α-Al₂O₃ in R3̄c, substitutional Sb impurity at the Al site, M_tot = 1 μ_B at q = -3, M_tot = 0 μ_B at q = -4, metastable state at q = -3 by hybrid DFT (HSE06) (remark: one charge is never the lowest (negative U); an unsure charge correction; such values missed their lab check) -> lattice relaxation energy in charge state -3, starting from the relaxed structure of charge state -4 1.47 eV, HR factor, q = -3, starting at the q = -4 geometry 45, effective harmonic phonon energy of the q = -3 potential energy curve in the -3/-4 configuration coordinate diagram 26 meV, lattice relaxation energy in charge state -4, starting from the relaxed structure of charge state -3 1.48 eV, HR factor, q = -4, starting at the q = -3 geometry 45, effective harmonic phonon energy of the q = -4 potential energy curve in the -3/-4 configuration coordinate diagram 26 meV
gas-phase reaction BH2Br → BH + HBr by PBE0-D3(BJ) (remark: not checked against measurements) -> ΔH_rxn at 298 K 451.6 kJ/mol, reaction entropy at 298 K and 1 bar 124 J/(mol K)
surface-fluorinated wurtzite ZnO(101̄0), θ(F) = 11.9 nm⁻², ligand transfer F* + SiHCl(CH3)2 → H* + SiFCl(CH3)2, which hands H to a top Zn atom (originally bonded to 4 F and 1 O), simulation cell with a 1.34 nm² cross-section parallel to the surface by HSE06-D3(BJ)//r2SCAN+rVV10 (remark: not checked against measurements; the surface is metastable, as it has a lower form) -> reactant adsorption energy before reaction (negative means binding) -0.61 eV, overall reaction energy for the lowest-energy surface structure found, separated reactants to separated products -0.37 eV
CH3CH(CH2)NC(CH3)NC(CH2)CH2 adsorbed on Cu(111) by RPBE//rev-vdW-DF2 (remark: the same calculation in rev-vdW-DF2 missed its lab check) -> reaction energy to form it from the gases CH₄, NH₃ and H₂ 12.00 eV
bare Ru(0001), ordered monolayer of the phosphonic acid C12H27O3P (R-PO(OH)2 → RPO3* + H2, R = dodecyl), 4.54 molecules per nm², 2 per cell by rev-vdW-DF2 (remark: this kind of calculation missed its lab check; such tilts were far too large) -> mean chain tilt from the substrate normal 36.5 degrees
dimerized (100) face of Si₀.₅Ge₀.₅ (2×1 reconstruction, every dimer atom singly H-terminated), reaction Si-H* + HfCl4 → Si-Cl* + HfHCl3, 1.22 nm² periodic slab, gas held at 10 Pa by transition-state theory on HSE06-D3(BJ)//r2SCAN+rVV10 (remark: not checked against measurements; one random arrangement of the alloy) -> Ea for desorption of the gaseous product (Arrhenius, 250 °C) 0.72 eV, log10 k in s⁻¹ for the product desorption step at 250 °C 10.4
wurtzite GaN, N-on-Ga antisite, spin magnetic moments of 1 and 0 μB in charge states +3 and +2, respectively by hybrid DFT (HSE06) (remark: such energies were too low in their lab check) -> vertical emission energy for radiative capture of an electron by the defect in charge state +3 2.21 eV, vertical absorption energy for exciting a valence band electron to the defect at charge +3 1.00 eV
SiCl₃OC(CH₃)(CHC(CH₃)(O))* → SiCl₂OC(CH₃)(CHC(CH₃)(O))* + Cl* on Co/Si-terminated CoSi(100) by rev-vdW-DF2 (remark: this method missed its lab check) -> TS energy vs. gas-phase reactant -1.50 eV
non-crystalline Si₂N₂O, reaction Si-O + NH3 → Si-NH2 + H-O of one molecule with one Si-O bond, at one 1.67 Å bond selected for a low product energy, attacked Si coordinated by 2 O and 2 N, leaving O by 2 Si, Si–O–Si angle 89° by PBE0-D3(BJ) on r2SCAN+rVV10 geometries (remark: not checked against measurements; a learned potential made the glass) -> reactant complex energy with respect to the isolated molecule and the empty glass 0.36 eV
reaction CH₂SH(g) + e⁻ → CH₂⁺(g) + SH(g) + 2e⁻, parent molecule: sulfanylmethyl radical by PBE0-D3(BJ)//ωB97X-D3(BJ) (remark: not checked against measurements) -> thermodynamic threshold energy at 0 K 14.35 eV
hydroxylated m-ZrO₂(1̄11) surface at a bridging OH coverage of 4.5 nm⁻², band of the rock of CH3 bonded to Si (the highest in wavenumber of 3 such; 3 modes per cell) at the reacting site after the step O-H* + SiMe3(NMe2) → O-SiMe3* + HNMe2, cell covering 1.3 square nanometres by r2SCAN+rVV10 (remark: the product may have lower forms) -> share of the assigned vibration in the band 72 %
the transition state of the gas-phase silylation GeCl4 + SiHCl3 → GeCl3SiCl3 + HCl, singlet path by ωB97X-D3(BJ) -> forming H–Cl bond length 1.67 Å, Mayer bond index for the forming H-Cl bond 0.33